Simulation summary

NbCo3 in I4/mmm | MVS | mean density of states in a window of roughly ±0.2 eV centred on E_F 1.021 states/eV per atom | mean Fermi speed 2.842 10⁵ m/s | spin polarization around the Fermi energy -67.59 % | largest local magnetic moment (spin contribution) 1.284 μB
Ag₄Mg₅Tl in P4/mmm, No. 123, using the Ag₄Mg₅Al cell parameters | SCAN+rVV10 (remark: doubtful: it relaxed to a cell whose proportions differ from the given one's by over 8%) | mean density of states in a window of roughly ±0.2 eV centred on E_F 0.255 states/eV per atom
B2 plutonium monoselenide | DFT-LDA | mean density of states in a window of roughly ±0.2 eV centred on E_F 2.331 states/eV per atom | mean Fermi speed 1.165 10⁵ m/s | spin polarization around the Fermi energy 86.69 % | arithmetic mean of the Voigt and Reuss shear moduli 47.97 GPa | polycrystalline Young's modulus (Hill) 123.3 GPa | elastic modulus C11 152.7 GPa
Cu₅Pb in C2/m, No. 12 | r2SCAN meta-GGA | mean density of states in a window of roughly ±0.2 eV centred on E_F 0.289 states/eV per atom
GdYP₂ in R-3m, No. 166 | DFT (PBEsol) | mean density of states in a window of roughly ±0.2 eV centred on E_F 0.116 states/eV per atom | spin polarization around the Fermi energy 16.80 % | largest local magnetic moment (spin contribution) 6.792 μB
Zr₃Ti₃Sn₂Ga in P-62m, No. 189 | HSE06 hybrid DFT | mean density of states in a window of roughly ±0.2 eV centred on E_F 0.530 states/eV per atom
Sn4Pb in P-3m1 | HSE06 hybrid DFT | mean density of states in a window of roughly ±0.2 eV centred on E_F 0.481 states/eV per atom
TaMoCo3Ni3 in Amm2 | LDA (VWN) | mean density of states in a window of roughly ±0.2 eV centred on E_F 0.635 states/eV per atom